Task: estimate the PBEsol on HSE06 geometries result for Sn incorporated on the Hf sublattice complexed with a Cu interstitial (Sn_{Hf}–Cu_{i}) in m-HfO2 (charge 0, spin 1/2, about C1 symmetry, nucleus: Hf with 7 O at 2.02 to 2.26 Å, 3.91 Å from the atom with the most spin) (remark: hardly checked against measurements for such a metal; this charge is never the stable one; the isotropic part lacks core polarization).
Answer: A_iso(¹⁷⁷Hf) 6.60 MHz and dipolar ¹⁷⁷Hf hyperfine coupling constant T (A∥ = a_iso + 2T) 0.91 MHz